First-principles data

Compound	System	Functional	Remark	Result
tetragonal Cu2HgI4	-	r²SCAN	-	compression modulus 20 GPa
MoSeTe	2D sheet	PBEsol	doubtful	electron affinity χ 4.15 eV